Computed values

tetragonal Cr₂TeO₆ in P4₂/mnm
functional: r2SCAN+U
maximum local magnetic moment: 2.40 μ_B
saturation magnetization: 0.00 T
FM stabilisation energy against the most favourable competing order: -25 meV per magnetic atom
experimental value: ordered moment 2.5 μB (tetragonal, for Cr, neutron diffraction)

triclinic Cs₅NiO₂(O₂)₂ in P-1
functional: r2SCAN+U
remark: the magnetic order is undecided
maximum local magnetic moment: 0.80 μ_B
saturation magnetization: 0.04 T
FM stabilisation energy against the most favourable competing order: 0.0 meV per magnetic atom

cubic Nb-Ni-Zn compound NbNi₄Zn in F-43m
functional: DFT-r2SCAN
remark: the magnetic order is undecided
maximum local magnetic moment: 0.14 μ_B
saturation magnetization: 0.07 T
abs((N_↑ − N_↓)/(N_↑ + N_↓)) at EF: 28 %
FM stabilisation energy against the most favourable competing order: 3 meV per magnetic atom

La3MnN5 in I4/mcm
functional: DFT-r2SCAN
maximum local magnetic moment: 0.83 μ_B
saturation magnetization: 0.09 T
abs((N_↑ − N_↓)/(N_↑ + N_↓)) at EF: 100 %
FM stabilisation energy against the most favourable competing order: 25 meV per magnetic atom

triclinic Na₅Mn₂AlF₁₂ (sodium manganese aluminum fluoride) in P-1
functional: r2SCANh
maximum local magnetic moment: 4.16 μ_B
saturation magnetization: 0.00 T
FM stabilisation energy against the most favourable competing order: -8 meV per magnetic atom

tetragonal Na-Ba-Ca compound NaBa₃Ca₃ in I4mm
functional: DFT-r2SCAN
maximum local magnetic moment: 0.11 μ_B
saturation magnetization: 0.02 T
abs((N_↑ − N_↓)/(N_↑ + N_↓)) at EF: 44 %

BaIr2 in Fd-3m
functional: DFT-r2SCAN
maximum local magnetic moment: 0.28 μ_B
saturation magnetization: 0.10 T
abs((N_↑ − N_↓)/(N_↑ + N_↓)) at EF: 4 %
FM stabilisation energy against the most favourable competing order: 6.4 meV per magnetic atom

monoclinic NaCaTi₃NbV₂Co₆Sb₈ in Pm
functional: DFT-r2SCAN
maximum local magnetic moment: 0.69 μ_B
saturation magnetization: 0.00 T
abs((N_↑ − N_↓)/(N_↑ + N_↓)) at EF: 27 %

hexagonal Ba-Mn compound BaMn₃ in P6₃/mmc
functional: DFT-r2SCAN
maximum local magnetic moment: 3.94 μ_B
saturation magnetization: 0.00 T
abs((N_↑ − N_↓)/(N_↑ + N_↓)) at EF: 0.00 %
FM stabilisation energy against the most favourable competing order: -139 meV per magnetic atom

La2Cu2O5 in Pbam
functional: r2SCAN+U
maximum local magnetic moment: 0.59 μ_B
saturation magnetization: 0.00 T
FM stabilisation energy against the most favourable competing order: -161 meV per magnetic atom

rhombohedral NiMn₂F₆ (nickel manganese fluoride) in R3
functional: r2SCAN+U
maximum local magnetic moment: 4.26 μ_B
saturation magnetization: 0.19 T
FM stabilisation energy against the most favourable competing order: -15 meV per magnetic atom

orthorhombic V₃O₈ (vanadium oxide) in Cmmm
functional: DFT-r2SCAN
remark: the magnetic order is undecided
maximum local magnetic moment: 0.26 μ_B
saturation magnetization: 0.09 T
abs((N_↑ − N_↓)/(N_↑ + N_↓)) at EF: 93 %
FM stabilisation energy against the most favourable competing order: 0.0 meV per magnetic atom